First-principles data

Formula, Theory, Remark, Result
RuCl2(CO)3* + H* -> RuCl(CO)3* + HCl* step on the Al-terminated RuAl(100) slab, harmonic transition-state theory on optB88-vdW//rev-vdW-DF2, "the same calculation in rev-vdW-DF2 missed its lab check on barriers; only an estimate, as no saddle converged", "log10 of the forward rate constant in s⁻¹ (200 °C, per site at unit coverages) -7.0; log10 of the forward rate constant in s⁻¹ (300 °C, per site at unit coverages) -3.6; log10 of the forward rate constant in s⁻¹ (400 °C, per site at unit coverages) -1.1; log10 of the backward rate constant in s⁻¹ (300 °C, per site at unit coverages) 7.3"
the reaction CH3O* → HCHO* + H* on Al/Sc-terminated Al3Sc(111), harmonic transition-state theory on r²SCAN+rVV10//rev-vdW-DF2, the same calculation in rev-vdW-DF2 missed its lab check on barriers, "log10 of the forward rate constant in s⁻¹ (200 °C) -0.3; log10 of the forward rate constant in s⁻¹ (300 °C) 1.9; log10 of the forward rate constant in s⁻¹ (400 °C) 3.5; log10 of the backward rate constant in s⁻¹ (300 °C, per site at unit coverages) 3.5"